Relaxed structures from a DFT study of an O vacancy near the interface of Al2O3 on In-terminated InP(001)

They can include metastable forms and reference structures, such as a clean host or a free molecule. Learned potentials proposed many of the starting structures, and made any amorphous part.

A reaction's end (Al58H4In56O97P48), relaxed in r2SCAN:
263
Lattice="11.8136 0 0 0 11.8136 0 0.3338 0.4991 31.6408" pbc="T T T"
In 6.454 5.737 0.001
In 0.517 0.135 0.086
In 8.985 3.062 0.137
O 7.894 10.853 0.118
In 2.771 3.315 0.223
In 11.497 6.315 0.167
In 6.067 0.05 0.431
In 8.933 9.244 0.927
In 2.951 9.088 1.01
P 4.53 4.766 1.539
P 7.423 1.787 1.695
P 10.296 4.651 1.687
P 1.562 1.723 1.825
P 1.365 7.409 1.839
P 7.324 7.495 1.767
P 10.66 10.791 1.865
P 4.564 10.644 2.043
In 5.915 3.292 3.133
In 8.982 0.326 3.2
In 11.84 3.212 3.179
In 3.08 6.08 3.212
In 8.864 6.101 3.246
In 0.068 9.117 3.31
In 2.994 0.342 3.389
In 5.995 9 3.372
P 4.572 1.79 4.732
P 10.392 1.787 4.742
P 1.569 4.628 4.68
P 7.404 4.648 4.731
P 10.384 7.587 4.703
P 7.529 10.581 4.676
P 4.441 7.588 4.777
P 1.576 10.563 4.786
In 6.034 0.24 6.163
In 11.871 0.259 6.183
In 3.04 3.198 6.205
In 8.911 3.218 6.223
In 0.104 6.138 6.154
In 5.973 6.136 6.223
In 8.959 9.1 6.191
In 3.032 9.108 6.269
P 1.571 1.707 7.66
P 7.474 1.706 7.692
P 4.506 4.661 7.695
P 10.435 4.685 7.659
P 1.542 7.61 7.687
P 7.467 7.635 7.661
P 4.547 10.6 7.67
P 10.424 10.577 7.669
In 3.051 0.244 9.15
In 0.098 3.191 9.124
In 8.969 6.173 9.13
In 6.003 9.11 9.148
In 8.965 0.237 9.161
In 5.997 3.191 9.159
In 3.035 6.141 9.151
In 11.887 9.102 9.155
P 4.519 1.722 10.636
P 10.473 1.704 10.616
P 1.553 4.674 10.617
P 7.504 4.682 10.597
P 4.535 7.602 10.605
P 10.433 7.619 10.645
P 1.553 10.588 10.616
P 7.482 10.572 10.625
In 3.014 9.06 12.036
In 6.036 0.267 12.096
In 3.027 3.205 12.087
In 9.019 3.226 12.052
In 11.908 6.129 12.126
In 6.043 6.155 12.091
In 8.945 9.094 12.107
In 11.919 0.237 12.152
P 4.507 10.538 13.447
P 7.573 1.758 13.514
P 4.558 4.655 13.538
P 1.561 1.78 13.611
P 10.441 4.661 13.624
P 1.561 7.629 13.582
P 7.523 7.587 13.609
P 10.399 10.564 13.592
In 6.038 9.177 14.941
In 3.089 12.03 14.929
In 6.088 3.208 14.986
In 3.095 6.149 14.98
In 8.973 0.284 15.074
In 11.756 8.969 15.08
In 11.853 3.18 15.168
In 9.03 6.149 15.162
P 4.9 1.403 16.316
P 1.405 10.684 16.302
P 4.636 7.608 16.436
P 1.717 4.64 16.512
P 7.343 10.733 16.461
P 7.505 4.586 16.609
P 10.443 1.668 16.69
P 10.577 7.428 16.741
H 1.867 1.519 17.241
In 3.188 2.784 17.409
In 2.969 9.139 17.427
In 8.869 9.06 17.514
In 6.348 6.407 17.914
In 0.431 0.463 18.148
In 8.847 2.983 18.186
O 1.504 7.94 18.348
In 6.066 0.299 18.443
In 1.179 5.95 18.585
O 7.307 8.075 18.578
O 7.756 1.39 19.149
O 4.227 3.297 19.145
H 1.288 1.904 19.221
O 2.605 10.168 19.287
O 8.575 10.221 19.329
H 9.526 4.022 19.382
O 4.259 0.671 19.724
O 3.142 5.954 19.708
Al 1.257 8.971 19.741
O 5.586 10.229 19.781
O 5.879 5.853 19.911
Al 7.103 9.269 19.881
O 0.637 4.526 20.026
Al 4.444 4.803 19.974
O 11.369 9.332 19.976
O 11.481 11.791 20.057
Al 10.045 10.634 20.285
Al 3.918 10.835 20.302
Al 1.015 2.873 20.452
Al 4.311 2.206 20.737
O 11.829 6.99 20.73
Al 7.896 1.41 20.957
O 6.176 2.183 21.098
O 11.271 2.445 21.11
O 2.265 8.368 21.094
Al 2.972 6.811 21.228
O 9.456 0.418 21.327
O 2.535 2.885 21.313
O 7.091 8.209 21.357
Al 0.353 5.5 21.475
Al 6.112 6.699 21.505
Al 10.933 8.34 21.508
O 4.66 4.018 21.56
O 9.515 9.535 21.589
O 8.44 3.039 21.742
Al 11.289 0.737 21.764
O 3.118 10.665 21.979
Al 6.617 3.658 22.121
O 4.462 6.874 22.134
O 7.227 11.955 22.139
Al 10.144 3.254 22.236
O 2.042 5.625 22.206
O 4.21 1.158 22.334
O 10.818 4.89 22.436
O 6.837 5.429 22.525
O 1.147 0.906 22.552
Al 3.005 4.048 22.639
O 9.812 7.39 22.633
Al 2.11 9.275 22.629
Al 8.409 8.559 22.657
O 0.295 9.097 22.674
Al 5.874 1.048 22.824
Al 8.877 11.513 23.012
Al 2.777 12.142 22.994
O 10.773 11.475 23.218
O 10.882 2.364 23.566
O 6.395 2.663 23.573
Al 10.151 6.04 23.683
O 1.535 3.704 23.791
O 2.822 8.094 23.783
O 8.474 9.972 23.845
O 4.098 4.719 23.893
Al 0.921 2.03 23.982
Al 3.743 6.539 24.007
O 7.553 7.691 24.006
Al 11.715 10.24 23.99
O 8.734 1.103 24.169
Al 7.119 6.012 24.238
O 1.738 10.34 24.248
O 2.716 1.221 24.544
O 8.839 5.177 24.45
O 6.061 0.421 24.589
O 11.648 6.355 24.606
Al 7.231 1.735 24.806
O 5.26 6.852 24.844
Al 1.1 5.09 24.886
Al 10.195 1.637 25.145
Al 8.116 8.946 25.277
Al 2.344 8.97 25.255
O 11.989 1.38 25.44
Al 4.972 4.487 25.401
O 6.697 4.748 25.416
O 2.542 5.94 25.392
O 10.935 9.564 25.415
O 6.308 9.559 25.574
O 9.392 7.574 25.743
Al 8.427 4.128 25.915
Al 11.308 7.762 25.882
O 10.12 3.314 26.039
Al 5.357 8.162 26.048
Al 3.627 1.356 26.064
O 4.556 2.915 26.146
Al 6.024 11.229 26.061
O 7.735 2.494 26.254
O 1.189 8.309 26.387
O 3.677 8.732 26.365
O 9.658 0.459 26.513
O 0.978 4.264 26.469
O 4.506 11.778 26.747
O 8.534 9.71 26.889
Al 10.209 10.513 26.894
Al 0.703 0.951 27.019
O 4.445 5.291 27.003
Al 2.567 5.063 27.155
O 11.041 6.528 27.206
Al 9.275 6.641 27.238
O 6.512 7.444 27.238
O 2.343 1.414 27.32
Al 11.356 3.574 27.272
O 12.012 11.151 27.256
O 8.571 5.056 27.448
O 6.881 12.074 27.412
Al 8.359 1.288 27.612
Al 2.549 8.066 27.752
Al 4.766 3.614 27.911
O 11.502 1.976 28.069
O 1.878 6.407 28.112
Al 5.509 6.311 28.259
Al 7.608 8.858 28.25
O 3.026 3.769 28.381
O 10.758 9.416 28.423
O 4.11 7.52 28.541
Al 5.343 12.126 28.542
O 4.848 2.041 28.637
Al 12.037 6.123 28.567
O 6.028 9.682 28.6
O 6.101 4.615 28.657
O 8.795 7.475 28.659
O 8.493 2.679 28.774
O 11.63 4.42 28.843
Al 0.366 10.34 28.786
Al 7.833 4.262 28.921
O 1.958 9.497 28.865
Al 3.031 1.889 28.951
O 9.183 12.13 29.055
O 3.645 11.917 29.343
Al 10.646 1.199 29.443
Al 5.133 8.543 29.56
Al 9.963 8.396 29.683
O 11.43 7.107 29.811
O 8.423 9.54 29.762
O 6.097 7.094 29.916
O 11.773 11.686 29.917
Al 2.983 10.477 29.981
Al 8.022 11.209 30.01
O 6.414 12.004 30.026
O 1.715 2.134 30.158
Al 0.554 3.485 30.19
O 8.105 4.852 30.615
O 10.897 2.473 30.738
O 4.142 9.353 30.715
H 4.284 2.994 30.869
O 1.28 4.735 31.197
O 10.356 8.461 31.428
O 2.096 10.821 31.45

A reaction's end (Al58H4In56O97P48), relaxed in r2SCAN:
263
Lattice="11.8136 0 0 0 11.8136 0 0.3338 0.4991 31.6408" pbc="T T T"
In 6.458 5.701 0.003
In 0.505 0.135 0.067
In 8.986 3.044 0.144
O 7.892 10.85 0.1
In 2.754 3.3 0.216
In 11.512 6.279 0.159
In 6.061 0.034 0.417
In 8.917 9.218 0.887
In 2.931 9.079 0.996
P 4.513 4.746 1.537
P 7.406 1.772 1.693
P 10.282 4.639 1.69
P 1.538 1.71 1.816
P 1.353 7.398 1.837
P 7.307 7.48 1.756
P 10.638 10.769 1.845
P 4.546 10.633 2.03
In 5.884 3.266 3.136
In 8.957 0.293 3.189
In 11.808 3.185 3.181
In 3.056 6.058 3.211
In 8.837 6.083 3.243
In 0.035 9.099 3.303
In 2.964 0.318 3.379
In 5.966 8.978 3.36
P 4.529 1.768 4.735
P 10.356 1.76 4.741
P 1.534 4.605 4.676
P 7.369 4.63 4.73
P 10.351 7.568 4.703
P 7.494 10.557 4.671
P 4.411 7.569 4.775
P 1.54 10.546 4.784
In 5.987 0.208 6.158
In 11.828 0.233 6.189
In 2.986 3.168 6.211
In 8.866 3.187 6.22
In 5.929 6.109 6.226
In 11.872 6.104 6.153
In 8.912 9.069 6.192
In 2.987 9.079 6.266
P 1.511 1.686 7.681
P 7.419 1.677 7.688
P 4.449 4.637 7.694
P 10.381 4.656 7.663
P 1.495 7.577 7.683
P 7.416 7.61 7.672
P 10.372 10.549 7.671
P 4.499 10.569 7.673
In 8.908 6.134 9.139
In 11.829 9.059 9.147
In 2.995 0.208 9.153
In 8.897 0.198 9.158
In 5.929 3.154 9.153
In 11.836 3.163 9.152
In 2.974 6.107 9.161
In 5.943 9.077 9.164
P 4.463 1.686 10.639
P 10.374 1.671 10.632
P 1.482 4.654 10.639
P 7.419 4.652 10.597
P 4.471 7.567 10.622
P 1.496 10.534 10.608
P 7.419 10.544 10.643
P 10.369 7.59 10.65
In 5.97 0.237 12.121
In 2.957 3.162 12.086
In 8.881 3.171 12.07
In 5.964 6.11 12.114
In 2.95 9.023 12.057
In 8.875 9.051 12.119
In 11.839 11.989 12.118
In 11.835 6.117 12.152
P 4.449 10.498 13.469
P 1.486 1.695 13.557
P 7.441 1.739 13.597
P 4.469 4.613 13.553
P 10.344 4.609 13.59
P 1.497 7.611 13.631
P 7.44 7.562 13.633
P 10.318 10.536 13.602
In 2.988 11.964 14.92
In 2.998 6.066 15.026
In 5.945 9.134 14.998
In 8.928 0.283 15.103
In 5.888 3.146 15.09
In 11.761 3.094 15.08
In 8.879 6.02 15.121
In 11.761 9.052 15.101
P 4.605 1.4 16.447
P 1.59 4.482 16.431
P 1.352 10.739 16.433
P 4.536 7.567 16.476
P 7.28 10.729 16.471
P 7.379 4.556 16.638
P 10.446 1.599 16.707
P 10.422 7.428 16.658
In 2.839 9.055 17.515
In 8.823 9.118 17.595
In 2.912 2.608 17.819
In 6.301 6.446 17.96
In 8.818 2.951 18.129
In 0.372 6.01 18.067
In 0.595 0.649 18.335
O 1.426 7.753 18.406
In 6.005 0.316 18.453
O 7.269 8.117 18.625
H 2.271 4.193 18.965
O 7.737 1.381 19.138
O 4.508 3.221 19.143
H 2.642 4.866 19.19
H 9.532 4.038 19.272
O 2.524 10.044 19.347
O 8.567 10.259 19.396
O 4.196 0.643 19.747
O 3.546 5.974 19.663
O 5.55 10.236 19.793
O 0.387 4.745 19.855
Al 1.103 8.698 19.852
Al 7.076 9.319 19.927
Al 4.73 4.729 19.98
O 6.165 5.77 19.989
O 11.271 9.392 19.973
O 11.561 11.848 20.141
Al 1.036 3.123 20.226
Al 3.853 10.782 20.288
Al 10.064 10.752 20.311
Al 4.363 2.189 20.739
O 11.844 7.22 20.776
Al 7.933 1.423 20.948
O 11.389 2.542 20.987
O 6.225 2.158 21.133
Al 3.128 6.779 21.14
O 2.331 8.299 21.121
O 2.524 2.956 21.153
O 9.519 0.524 21.323
Al 0.354 5.655 21.365
O 7.125 8.262 21.399
Al 6.211 6.706 21.547
O 4.716 3.983 21.59
Al 10.88 8.5 21.582
O 8.491 3.089 21.695
O 9.499 9.731 21.708
Al 11.359 0.866 21.815
O 2.073 5.611 22.016
O 3.156 10.655 21.994
Al 10.218 3.328 22.121
Al 6.69 3.665 22.142
O 7.278 11.937 22.117
O 4.549 6.888 22.158
O 4.233 1.191 22.346
O 10.848 4.987 22.366
O 1.224 0.938 22.558
Al 3.026 4.077 22.562
O 6.892 5.433 22.579
O 9.803 7.487 22.647
Al 2.16 9.259 22.615
Al 8.389 8.643 22.718
O 0.338 9.187 22.667
Al 5.921 1.053 22.8
Al 8.939 11.495 22.983
Al 2.823 12.13 23.011
O 10.823 11.538 23.256
O 10.945 2.347 23.416
O 6.449 2.666 23.578
O 1.575 3.753 23.743
Al 10.178 6.097 23.655
O 2.857 8.106 23.798
O 4.101 4.749 23.865
O 8.475 10.021 23.923
Al 1.015 2.066 23.96
Al 3.797 6.568 23.999
O 7.561 7.726 24.04
Al 11.785 10.31 24.011
O 8.772 1.127 24.121
Al 7.159 6.038 24.273
O 1.803 10.375 24.263
O 2.755 1.253 24.547
O 8.885 5.231 24.456
O 6.098 0.42 24.571
O 11.683 6.397 24.573
Al 7.277 1.726 24.795
Al 1.131 5.122 24.864
O 5.295 6.848 24.873
Al 10.24 1.634 25.061
Al 2.387 8.994 25.261
Al 8.133 8.969 25.323
O 12.027 1.434 25.398
Al 4.997 4.515 25.373
O 6.733 4.751 25.417
O 2.572 5.963 25.383
O 10.98 9.59 25.405
O 6.327 9.568 25.609
O 9.425 7.609 25.753
Al 8.468 4.132 25.888
Al 11.343 7.794 25.874
O 10.162 3.321 25.954
Al 6.043 11.246 26.049
Al 3.656 1.385 26.066
O 4.582 2.942 26.127
Al 5.387 8.165 26.075
O 7.774 2.498 26.241
O 1.003 4.281 26.437
O 1.224 8.331 26.384
O 3.712 8.75 26.375
O 9.695 0.47 26.467
O 4.53 11.801 26.741
O 8.567 9.728 26.922
Al 10.239 10.532 26.884
Al 0.721 0.982 26.988
O 4.477 5.309 26.994
Al 2.596 5.081 27.135
Al 11.369 3.592 27.227
O 11.083 6.539 27.182
Al 9.317 6.645 27.23
O 6.559 7.444 27.247
O 12.04 11.18 27.234
O 2.361 1.437 27.31
O 8.632 5.048 27.431
O 6.904 12.088 27.395
Al 8.397 1.286 27.576
Al 2.581 8.081 27.751
Al 4.794 3.635 27.886
O 11.508 1.998 28.034
O 1.912 6.419 28.101
Al 5.545 6.312 28.259
Al 7.654 8.85 28.273
O 3.052 3.789 28.363
O 10.804 9.423 28.414
Al 12.071 6.132 28.548
O 4.146 7.531 28.534
Al 5.365 12.159 28.528
O 4.867 2.065 28.618
O 6.148 4.613 28.63
O 6.085 9.671 28.639
O 8.567 2.673 28.75
O 8.843 7.469 28.66
O 11.649 4.431 28.809
O 1.991 9.521 28.849
Al 0.4 10.368 28.766
Al 3.048 1.917 28.94
Al 7.879 4.251 28.9
O 9.201 12.113 29.015
O 3.671 11.941 29.338
Al 10.64 1.226 29.408
Al 5.162 8.54 29.574
Al 10.017 8.394 29.678
O 11.476 7.114 29.799
O 8.478 9.537 29.779
O 6.113 7.077 29.924
O 11.781 11.715 29.889
Al 3.012 10.496 29.97
Al 8.035 11.206 29.986
O 6.437 12.026 30.005
O 1.725 2.157 30.141
Al 0.551 3.495 30.165
O 8.119 4.829 30.605
O 10.899 2.483 30.718
O 4.157 9.36 30.712
H 4.275 2.984 30.863
O 1.27 4.743 31.184
O 10.374 8.426 31.433
O 2.1 10.829 31.427

A reaction's end (Al58H4In56O97P48), relaxed in r2SCAN:
263
Lattice="11.8136 0 0 0 11.8136 0 0.3338 0.4991 31.6408" pbc="T T T"
In 6.46 5.713 0.001
In 0.519 0.132 0.073
In 8.989 3.041 0.136
O 7.886 10.845 0.114
In 2.765 3.301 0.22
In 11.506 6.288 0.166
In 6.058 0.041 0.418
In 8.923 9.225 0.904
In 2.942 9.08 1.003
P 4.513 4.764 1.538
P 7.402 1.782 1.689
P 10.277 4.645 1.69
P 1.539 1.721 1.823
P 1.349 7.411 1.841
P 7.305 7.491 1.762
P 10.64 10.785 1.85
P 4.544 10.648 2.038
In 5.886 3.284 3.13
In 8.954 0.312 3.186
In 11.811 3.204 3.181
In 3.055 6.075 3.211
In 8.838 6.097 3.245
In 0.038 9.117 3.306
In 2.965 0.337 3.386
In 5.969 8.998 3.363
P 4.528 1.796 4.737
P 10.346 1.785 4.736
P 1.53 4.632 4.681
P 7.363 4.652 4.731
P 10.347 7.593 4.705
P 7.49 10.585 4.676
P 4.405 7.595 4.772
P 1.533 10.571 4.789
In 5.985 0.24 6.162
In 11.816 0.264 6.183
In 2.989 3.202 6.211
In 8.863 3.214 6.218
In 5.924 6.138 6.22
In 11.871 6.137 6.156
In 8.911 9.101 6.191
In 2.987 9.109 6.263
P 1.495 1.726 7.666
P 7.413 1.715 7.694
P 4.445 4.679 7.7
P 10.373 4.691 7.66
P 1.49 7.618 7.686
P 7.406 7.645 7.665
P 4.488 10.607 7.674
P 10.363 10.588 7.675
In 2.968 0.248 9.136
In 11.839 3.21 9.146
In 8.897 6.172 9.128
In 11.827 9.106 9.15
In 8.891 0.241 9.165
In 5.93 3.201 9.157
In 2.973 6.157 9.165
In 5.936 9.114 9.156
P 4.418 1.744 10.61
P 10.379 1.722 10.63
P 1.469 4.715 10.637
P 7.416 4.705 10.608
P 4.463 7.623 10.634
P 10.365 7.624 10.634
P 1.48 10.592 10.621
P 7.404 10.582 10.639
In 11.829 0.241 12.139
In 5.905 0.274 12.064
In 2.95 3.234 12.081
In 8.915 3.242 12.066
In 5.955 6.164 12.127
In 2.935 9.079 12.066
In 8.875 9.081 12.096
In 11.825 6.173 12.161
P 7.378 1.805 13.479
P 4.411 10.57 13.486
P 1.466 1.798 13.574
P 4.437 4.688 13.569
P 10.364 4.668 13.631
P 7.461 7.601 13.631
P 1.476 7.677 13.644
P 10.309 10.561 13.584
In 2.994 0.298 14.929
In 8.773 0.281 14.938
In 5.925 3.217 15.037
In 5.94 9.171 14.953
In 2.946 6.127 15.056
In 11.743 9.105 15.139
In 11.795 3.188 15.165
In 8.921 6.103 15.171
P 4.652 1.508 16.425
P 4.551 7.613 16.436
P 7.238 10.762 16.449
P 1.341 10.853 16.431
P 10.2 1.651 16.497
P 7.372 4.625 16.634
P 1.533 4.678 16.612
P 10.476 7.48 16.727
In 2.929 9.185 17.423
In 8.799 9.144 17.532
In 3.175 3.048 17.682
In 6.268 6.482 17.975
In 11.843 0.548 18.145
In 8.77 3.003 18.128
In 6.037 0.36 18.448
O 1.489 7.967 18.351
In 0.432 6.196 18.454
O 7.281 8.138 18.601
H 0.227 2.257 18.677
H 2.223 2.186 18.939
O 7.77 1.394 19.146
O 4.628 3.335 19.144
H 9.631 4.008 19.243
O 2.692 10.144 19.317
O 8.626 10.246 19.362
O 3.398 5.955 19.655
Al 1.316 9.015 19.742
O 4.316 0.681 19.755
O 5.636 10.26 19.821
O 0.692 4.577 19.862
Al 7.136 9.308 19.935
Al 4.645 4.822 20.019
O 6.095 5.849 19.987
O 11.414 9.318 20
Al 1.098 2.892 20.146
O 11.54 11.759 20.117
Al 10.098 10.634 20.343
Al 3.981 10.841 20.331
O 11.685 6.9 20.608
Al 4.388 2.23 20.737
Al 7.95 1.401 20.96
O 6.246 2.161 21.146
O 11.44 2.459 21.051
Al 3.061 6.774 21.125
O 2.239 8.296 21.089
O 2.573 2.899 21.18
O 9.515 0.443 21.342
Al 0.414 5.448 21.37
O 7.138 8.242 21.398
Al 10.947 8.305 21.495
O 4.724 3.99 21.596
Al 6.185 6.722 21.561
O 9.552 9.525 21.614
O 8.523 3.045 21.706
Al 11.363 0.783 21.814
O 3.173 10.618 21.991
Al 10.25 3.232 22.149
Al 6.695 3.656 22.143
O 2.078 5.608 22.103
O 4.508 6.881 22.135
O 7.284 11.932 22.142
O 4.254 1.154 22.34
O 10.899 4.865 22.399
O 1.227 0.869 22.562
Al 3.03 4.039 22.574
O 6.889 5.425 22.564
O 9.837 7.362 22.633
Al 2.141 9.223 22.621
Al 8.452 8.556 22.69
O 0.319 9.026 22.677
Al 5.93 1.052 22.814
Al 8.926 11.504 23.02
Al 2.842 12.104 23.003
O 10.821 11.442 23.216
O 10.944 2.272 23.467
O 6.468 2.659 23.588
Al 10.21 5.995 23.647
O 1.581 3.693 23.756
O 2.857 8.07 23.785
O 4.108 4.713 23.872
O 8.519 9.968 23.869
Al 1.008 2.006 23.965
Al 3.789 6.53 23.974
O 7.582 7.689 24.026
Al 11.747 10.195 23.979
O 8.779 1.095 24.169
O 1.763 10.304 24.235
Al 7.179 6.004 24.262
O 8.89 5.174 24.451
O 6.103 0.412 24.587
O 2.765 1.197 24.55
O 11.682 6.332 24.598
Al 7.276 1.717 24.819
Al 1.146 5.072 24.867
O 5.29 6.825 24.851
Al 10.248 1.618 25.113
Al 2.373 8.944 25.251
Al 8.146 8.941 25.297
O 12.037 1.402 25.425
Al 5 4.507 25.382
O 6.737 4.74 25.427
O 2.577 5.929 25.385
O 10.967 9.543 25.415
O 6.335 9.549 25.582
O 9.414 7.574 25.763
Al 8.47 4.114 25.905
Al 11.334 7.741 25.876
O 10.167 3.301 25.988
Al 5.385 8.145 26.047
Al 3.665 1.361 26.068
O 4.586 2.926 26.133
Al 6.053 11.221 26.058
O 7.777 2.484 26.264
O 1.217 8.291 26.386
O 3.706 8.722 26.364
O 9.703 0.45 26.502
O 1.015 4.25 26.451
O 4.539 11.779 26.75
O 8.563 9.711 26.903
Al 10.244 10.502 26.888
Al 0.734 0.95 27.007
O 4.477 5.294 27.002
Al 2.597 5.061 27.142
Al 11.387 3.568 27.246
O 11.072 6.511 27.201
Al 9.308 6.628 27.245
O 6.542 7.437 27.242
O 12.047 11.147 27.242
O 2.372 1.415 27.317
O 8.622 5.033 27.445
O 6.912 12.068 27.405
Al 8.397 1.274 27.603
Al 2.577 8.06 27.75
Al 4.797 3.617 27.894
O 11.523 1.974 28.053
O 1.908 6.398 28.11
Al 5.536 6.305 28.26
Al 7.64 8.846 28.259
O 3.057 3.77 28.375
O 10.792 9.411 28.424
O 4.136 7.518 28.543
Al 5.366 12.133 28.531
O 4.874 2.045 28.625
O 6.139 4.606 28.646
Al 12.069 6.115 28.563
O 6.067 9.671 28.619
O 8.825 7.462 28.665
O 8.548 2.664 28.776
O 11.655 4.412 28.824
Al 0.397 10.342 28.777
Al 3.056 1.899 28.946
Al 7.868 4.244 28.913
O 1.988 9.498 28.858
O 9.202 12.111 29.045
O 3.671 11.924 29.343
Al 10.654 1.203 29.425
Al 5.156 8.537 29.567
Al 9.997 8.387 29.682
O 11.461 7.1 29.808
O 8.457 9.53 29.772
O 6.115 7.081 29.921
O 11.79 11.693 29.901
Al 3.008 10.481 29.974
Al 8.033 11.199 30.001
O 6.432 12.009 30.014
O 1.736 2.141 30.154
Al 0.562 3.481 30.178
O 8.118 4.835 30.613
O 10.91 2.467 30.732
O 4.161 9.353 30.718
H 4.295 2.973 30.886
O 1.278 4.734 31.194
O 10.366 8.433 31.435
O 2.103 10.822 31.435
